Calculated properties

harmonic transition-state theory on RPBE//rev-vdW-DF2 run on loss of one H atom from adsorbed Co(CH₂CHCH₂) to the Al/Co-terminated CoAl(110) surface, leaving Co(CH₂CHCH)* and H* (remark: the program warned about an electronic state) finished: log10 of the forward rate constant in s⁻¹ (200 °C) = 6.4, log10 of the forward rate constant in s⁻¹ (300 °C) = 7.4, log10 of the forward rate constant in s⁻¹ (400 °C) = 8.2
harmonic transition-state theory on RPBE//rev-vdW-DF2 run on loss of one H atom from adsorbed AlH(CH₃)₂ to the Al/Rh-terminated RhAl(110) surface, leaving Al(CH₃)₂* and H* (remark: a bond is so stretched that an adsorbate may be little more than its pieces) finished: log10 of the forward rate constant in s⁻¹ (200 °C) = 11.1, log10 of the forward rate constant in s⁻¹ (300 °C) = 11.4, log10 of the forward rate constant in s⁻¹ (400 °C) = 11.6
harmonic transition-state theory on RPBE//rev-vdW-DF2 run on the reaction SiH2OC(CH3)(CHC(CH3)(O))* → acac* + SiH2* on Co/Si-terminated CoSi(100), acac: acetylacetonate (remark: further bonds break past the saddle) finished: log10 of the forward rate constant in s⁻¹ (200 °C) = 0.9, log10 of the forward rate constant in s⁻¹ (300 °C) = 3.0, log10 of the forward rate constant in s⁻¹ (400 °C) = 4.5, log10 of the backward rate constant in s⁻¹ (300 °C, per site at unit coverages) = 6.4
harmonic transition-state theory on optB88-vdW//rev-vdW-DF2 run on the reaction cyclo[CCH2CH2CHCHCH2CH2CH]* → cyclo[CCH2CH2CHCCH2CH2CH]* + H* on Ir(111) (remark: the same calculation in rev-vdW-DF2 missed its lab check on barriers) finished: log10 of the forward rate constant in s⁻¹ (200 °C) = 11.4, log10 of the forward rate constant in s⁻¹ (300 °C) = 11.7, log10 of the forward rate constant in s⁻¹ (400 °C) = 11.8, log10 of the backward rate constant in s⁻¹ (300 °C, per site at unit coverages) = 7.0
harmonic transition-state theory on optB88-vdW//rev-vdW-DF2 run on the reaction SiH* → H* + Si* on Rh(211) (remark: the same calculation in rev-vdW-DF2 missed its lab check on barriers) finished: log10 of the forward rate constant in s⁻¹ (200 °C) = 13.0, log10 of the forward rate constant in s⁻¹ (300 °C) = 13.1, log10 of the forward rate constant in s⁻¹ (400 °C) = 13.1, log10 of the backward rate constant in s⁻¹ (300 °C, per site at unit coverages) = 9.9
harmonic transition-state theory on optB88-vdW//rev-vdW-DF2 run on the reaction CH3C(CH2)(CH3)NH2* + O* → CH3C(CH)(CH3)NH2* + OH* on Ru(0001) (remark: the same calculation in rev-vdW-DF2 missed its lab check on barriers) finished: log10 of the forward rate constant in s⁻¹ (200 °C, per site at unit coverages) = -0.7, log10 of the forward rate constant in s⁻¹ (300 °C, per site at unit coverages) = 1.7, log10 of the forward rate constant in s⁻¹ (400 °C, per site at unit coverages) = 3.5, log10 of the backward rate constant in s⁻¹ (300 °C, per site at unit coverages) = 4.6
harmonic transition-state theory on rev-vdW-DF2 run on dissociation step *MoO(OH) → *MoO + *OH on the (110) facet of Mo (remark: this method missed its lab check on barriers) finished: log10 of the forward rate constant in s⁻¹ (200 °C) = 7.7, log10 of the forward rate constant in s⁻¹ (300 °C) = 8.6, log10 of the forward rate constant in s⁻¹ (400 °C) = 9.3, log10 of the backward rate constant in s⁻¹ (300 °C, per site at unit coverages) = 10.1
harmonic transition-state theory on rev-vdW-DF2 run on dissociation of adsorbed cyclo[CH₂CH₂CH₂CHCH] into cyclo[CH₂CH₂CHCHCH]* and H* on Al/Ni-terminated NiAl(110) (remark: this method missed its lab check on barriers) finished: log10 of the forward rate constant in s⁻¹ (200 °C) = 1.9, log10 of the forward rate constant in s⁻¹ (300 °C) = 3.7, log10 of the forward rate constant in s⁻¹ (400 °C) = 4.9, log10 of the backward rate constant in s⁻¹ (300 °C, per site at unit coverages) = 7.5, log10 of the reaction probability per collision from the gas (300 °C) = -8.2